Calculated properties

| Crystal | Space group | Case | Method | Remark | Result |
|---|---|---|---|---|---|
| NiRu<sub>2</sub>B<sub>2</sub> | P4/mbm | neutral vacancy on the boron sublattice, 40-atom cell, from the pure elements | r2SCAN+SOC | - | defect formation enthalpy ΔH<sub>f</sub> 0.64 eV |
| Ga<sub>16</sub>Cd<sub>2</sub>Ag<sub>18</sub>Ca<sub>9</sub> | I4mm | close pair | GGA-PBEsol | - | mean density of states in a window of roughly ±0.4 eV centred on E<sub>F</sub> 0.482 states/eV per atom |
| PtSn<sub>2</sub>ZrSe<sub>8</sub> | C2 | ultrathin sheet, 2 layers | HSE | - | electron affinity χ 4.87 eV |
| (001) NaAsS<sub>2</sub> surface | C2/c | 5.5 Å film | HSE | - | γ<sub>surf</sub> 0.08 J/m2 |
| AlGa<sub>3</sub>PSb<sub>3</sub> | - | thin film exposing the (11-20) face, about 8 Å thick (on the ordered crystal's own axes) | BEEF-vdW | - | calculated E<sub>gap</sub> 0.98 eV |
| Nb2Mn3Al | P63/mmc | (10-10) surface, 8.3 Å film | HSE | doubtful: it includes the strain energy of another functional's geometry | γ<sub>surf</sub> 2.39 J/m2 |
| (100) TiSmGe surface | I4/mmm | 6.0 Å film | GGA-PBEsol | - | calculated E<sub>gap</sub> 0.00 eV |
| Au<sub>4</sub>PtNiCd<sub>6</sub> | I4/mmm | - | optB88-vdW | - | mean density of states in a window of roughly ±0.4 eV centred on E<sub>F</sub> 0.367 states/eV per atom |
| HfNAt | Pmmn | ultrathin sheet, 1 layer | rev-vdW-DF2 | - | hole eff. mass (directional harmonic avg.) 0.508 m₀ |
| (001) Co<sub>3</sub>Si surface | Cmcm | 7.3 Å film | GGA-PBEsol | - | net spin moment 0.75 μB/atom |
| (100) NiRhMg<sub>4</sub> surface | I422 | 9.3 Å film | MACE-MPA-0 (machine-learned potential) | - | γ<sub>surf</sub> 1.25 J/m2 |
| IrFeCa<sub>2</sub>O<sub>6</sub> | C2/m | neutral vacancy on the iron sublattice, 40-atom cell | DFT-LDA | not the ground state | mean density of states in a window of roughly ±0.4 eV centred on E<sub>F</sub> 0.658 states/eV per atom; spin polarization near the Fermi level 10.17 %; total spin moment m<sub>s</sub> of the cell 10.5 Bohr magnetons; maximum site-projected spin moment 3.467 Bohr magnetons |
| CuRu<sub>6</sub>Ta<sub>5</sub> | Immm | neutral interstitial hydrogen, 24-atom cell | HSE | - | mean density of states in a window of roughly ±0.4 eV centred on E<sub>F</sub> 0.297 states/eV per atom |
| Pd8AuIn2 | C2/m | (001) surface, 12.1 Å film | GGA-PBEsol | - | γ<sub>surf</sub> 1.63 J/m2 |
| (100) Ga<sub>2</sub>AsSb surface | P2<sub>1</sub> | 11.4 Å film | r2SCAN+D3(BJ) | - | electron work function 4.50 eV |
| Sn<sub>3</sub>In<sub>3</sub>Au<sub>3</sub>Pd | P3m1 | - | PET-OMat-S (machine-learned potential) | - | stiffness matrix element C44 20.53 GPa; Poisson's ratio from the Hill-averaged bulk and shear moduli 0.378; aggregate compressional wave velocity V<sub>P</sub> 2.996 km s⁻¹; polycrystalline transverse sound velocity 1.328 km s⁻¹; elastic Debye temperature θ<sub>D</sub> 154.9 K |
| CuHg2GaTe4 | I-42m | Ag substituting for Cu, 1 in 4 | r²SCAN | - | energy of substitution -0.01 eV |
| Si<sub>4</sub>GeSn<sub>3</sub> | Pmm2 | substitutional gallium impurity at the silicon site (site 3 of 3), 1 in 16 | r²SCAN | - | energy of substitution -0.08 eV |
| Ag<sub>8</sub>Rh | I4/mmm | - | GGA-PBEsol | - | mean density of states in a window of roughly ±0.4 eV centred on E<sub>F</sub> 0.459 states/eV per atom |
| NaSrRhF6 | P312 | neutral point defect V_F, calculated in a cell of 27 atoms | r²SCAN | - | total spin moment m<sub>s</sub> of the cell 1 Bohr magnetons; maximum site-projected spin moment 0.666 Bohr magnetons |
| Al<sub>3</sub>In<sub>4</sub>As<sub>7</sub> | Imm2 | substitutional tellurium impurity at the arsenic site (next to 3 Al and 1 In), 1 in 14 | r2SCAN+D3(BJ)+SOC | doubtful: it includes the strain energy of another functional's geometry | energy of substitution 1.16 eV |
| (010) Cd<sub>3</sub>S<sub>2</sub>Te surface | Imm2 | 12.8 Å film | HSE | - | calculated E<sub>gap</sub> 1.74 eV |
| Ba2Ga7Sn | C222 | Ge substituting for Ga (site 3 of 5), 1 in 21 | MACE-MPA-0 (machine-learned potential) | - | energy of substitution 0.25 eV |
| Rh<sub>2</sub>TaMg | I4/mmm | - | PET-OMAD-S (machine-learned potential) | - | enthalpy of formation -0.55 eV per atom |